First-principles data

According to r2SCAN on r2SCAN+rVV10 geometries, a surface Ir atom (bonded to 9 Ir, and to C and Co of the adsorbate; 1.1 Å below the adsorbate-free surface's top heavy atom; one of 2 alike) beside reacted dicobalt hexacarbonyl tert-butylacetylene (split into C10H10Co2O4 (on Ir), CO (on Ir and O) and CO2 (with O from the slab, with no bond to the surface)) on (2×2) phase of fcc-site O on Ir(111) at 1/4 ML coverage (0.98 nm⁻² coverage) (remark: other products may be lower) has a Bader charge of Ir (ground state) of 0.04 e and a Bader charge of Ir (with the core hole, counting its charge) of -0.13 e.